DFT results

r2SCAN+D4 run on Ba2Cu2SSe2 (space group C2/m), neutral S-on-Se antisite, 28-atom cell finished: calculated maximum gap around the Fermi energy = 1.295 eV, calculated energy gap between occupied and unoccupied states = 1.295 eV
DD-RSH-CAM run on AlGaNiO₄ (space group Imma), Ga_Ni[0] defect, 28-atom cell (remark: not the ground state; doubtful: the moment doesn't fit the electron count, so bands are partly filled on this k-mesh) finished: calculated maximum gap around the Fermi energy = 4.311 eV, calculated energy gap between occupied and unoccupied states = 0.000 eV, net μ_spin per cell = 5.75 μB, highest spin moment of any atom = 1.833 μB